harmonic transition-state theory on rev-vdW-DF2 predicts that H loss from adsorbed Co(CH₂CHCH₂)(CO)₃ to give Co(CH₂CHCH)(CO)₃* and H* on the Co/Si termination of CoSi(100) after preadsorption of 6.4 Cl atoms nm⁻² (supercell area of 1.56 nm²) (remark: this method missed its lab check on clean surfaces' barriers; the barrier may be too high, as the path starts above the reactants' lowest state; the surface itself rearranges; the layer rearranges into a higher form than its reference, and a lower one may exist; any barrier to entering the layer is left out; may be too fast, as any rise to the separated fragments isn't counted) has a base-10 logarithm of the reaction probability per incident gas molecule at 300 °C, if not blocked by the layer of -7.4.
harmonic transition-state theory on rev-vdW-DF2 gives CH₃CH₂OH(a) → CH₂CH₂OH(a) + H(a) on the Ru(0001) surface with a preadsorbed oxygen density of 9.8 atoms/nm² (supercell area of 1.02 nm²) (remark: this method missed its lab check on clean surfaces' barriers; any barrier to entering the layer is left out) a base-10 logarithm of the reaction probability per incident gas molecule at 300 °C, if not blocked by the layer of -2.8.
harmonic transition-state theory on RPBE//rev-vdW-DF2 predicts that the reaction AlH3(N(CH3)3)* → AlH2(N(CH3)3)* + H* on Al-terminated γ-TiAl(110) precovered with 7.3 Br per nm² (1.37 nm² cell) (remark: the layer has a lower arrangement that the search missed; the surface itself rearranges; counts from the reactant's rearranged layer; the top may be too high, as its layer is in a higher form than the reactant's; may include a further rebuilding of the surface; any barrier to entering the layer is left out; may be too fast, as any rise to the separated fragments isn't counted) has a base-10 logarithm of the reaction probability per incident gas molecule at 300 °C, if not blocked by the layer of -1.7.
harmonic transition-state theory on r2SCAN+rVV10//rev-vdW-DF2 predicts that O₂ dissociation (O₂* → 2 O*) on Ir(111) with 1.2 preadsorbed Cp ligands per nm² (supercell area of 1.61 nm²) (remark: the same calculation in rev-vdW-DF2 missed its lab check on clean surfaces' barriers; any barrier to entering the layer is left out) has a base-10 logarithm of the reaction probability per incident gas molecule at 300 °C, if not blocked by the layer of 0.0.
harmonic transition-state theory on RPBE//rev-vdW-DF2 gives the reaction MoHCp(CO)3* → MoHCp(CO)2* + CO* on Mo(110) precovered with 9.1 CO per nm² (supercell area of 1.75 nm²) (remark: the saddle has no imaginary mode on a rigid slab; any barrier to entering the layer is left out; may be too fast, as any rise to the separated fragments isn't counted) a base-10 logarithm of the reaction probability per incident gas molecule at 300 °C, if not blocked by the layer of -5.0.
harmonic transition-state theory on r2SCAN+rVV10//rev-vdW-DF2 gives RhF₆(a) → RhF₅(a) + F(a) on the Rh(111) surface with a preadsorbed aluminum density of 11.9 atoms/nm² (supercell area of 1.01 nm²) (remark: the same calculation in rev-vdW-DF2 missed its lab check on clean surfaces' barriers; the search may have missed a lower arrangement of the layer; the slab's lower magnetic state isn't used; may be too fast, as any rise to the separated fragments isn't counted; further bonds break past the saddle) a log10 of the reactive uptake coefficient per gas-surface collision at T = 300 °C of 0.0.
harmonic transition-state theory on RPBE//rev-vdW-DF2 predicts that the reaction MoO2Br2* → MoOBr2* + O* on Si-terminated tetragonal MoSi2(112) precovered with 12.1 O per nm² (1.24 nm² cell) (remark: the layer has a lower arrangement that the search missed; the surface itself rearranges; may include a further rebuilding of the surface; any barrier to entering the layer is left out; only an estimate, as no saddle converged; may be too fast, as any rise to the separated fragments isn't counted) has a base-10 logarithm of the reaction probability per incident gas molecule at 300 °C, if not blocked by the layer of -14.4.
harmonic transition-state theory on RPBE//rev-vdW-DF2 predicts that the elementary step TaBr₅* → TaBr₄* + Br* on the Si termination of TaSi₂(10-12) at 6.5 nm⁻² I precoverage (supercell area of 1.53 nm²) (remark: the surface itself rearranges; the layer rearranges into a higher form than its reference, and a lower one may exist; the search may have missed a lower arrangement of the layer; only an estimate, as no saddle converged; may be too fast, as any rise to the separated fragments isn't counted) has a base-10 logarithm of the reaction probability per incident gas molecule at 300 °C, if not blocked by the layer of -24.3.